Formula; Symmetry; Theory; ΔH_mix relative to MgSe (P63mc) and MgO (P63mc) [meV/atom]
Mg6Se5O; #157; r2SCAN-L; 60.88